{"formula": "AuIrSc₂", "sg": "P4/mmm", "xc": "r²SCAN", "magnitude of e²qQ/h at the Ir site [MHz]": 21.5, "highest NQR transition frequency for Ir [MHz]": 11.0, "EFG tensor eigenvalue Vzz for Au [×10²¹ V/m²]": 1.36, "Au quadrupolar asymmetry parameter ηQ": 0.05, "magnitude of e²qQ/h at the Au site [MHz]": 18.0, "highest NQR transition frequency for Au [MHz]": 9.01}
{"formula": "AuLaPd₂", "sg": "Pmma", "xc": "r²SCAN", "magnitude of e²qQ/h at the Au site [MHz]": 189, "highest NQR transition frequency for Au [MHz]": 94.5}
{"formula": "AlAuTi₂", "sg": "P4/mmm", "xc": "r²SCAN", "magnitude of e²qQ/h at the Au site [MHz]": 362, "highest NQR transition frequency for Au [MHz]": 181}
{"formula": "GaIn₄IrLa", "sg": "P4/mmm", "xc": "r²SCAN", "magnitude of e²qQ/h at the Ir site [MHz]": 32.6, "highest NQR transition frequency for Ir [MHz]": 16.3}
{"formula": "La₂NSc₂Si₂", "sg": "I4/mmm", "xc": "r²SCAN", "magnitude of e²qQ/h at the N site [MHz]": 0.882, "highest NQR transition frequency for N [MHz]": 0.661}
{"formula": "CoNiPd₆", "sg": "P4/mmm", "xc": "r²SCAN", "magnitude of e²qQ/h at the Ni site [MHz]": 10.3, "highest NQR transition frequency for Ni [MHz]": 5.17}
{"formula": "OsPtSb₂Ti₂", "sg": "I4̄2d", "xc": "r²SCAN", "magnitude of e²qQ/h at the Os site [MHz]": 28.3, "highest NQR transition frequency for Os [MHz]": 14.1}
{"formula": "As₂Au₄Sr", "sg": "P4₂/mnm", "xc": "r²SCAN", "magnitude of e²qQ/h at the Au site [MHz]": 113, "highest NQR transition frequency for Au [MHz]": 58.6}